DFT-r2SCAN gives UCaBa2O6 (P21/c) a density of 6.58 g/cm³, an energy above competing phases of -52 meV/atom and a cohesive energy of 6.26 eV/atom.
r2SCAN+U+rVV10 gives the (111) MoZrO4 surface (P2/c) a surface energy of 1.56 J/m2.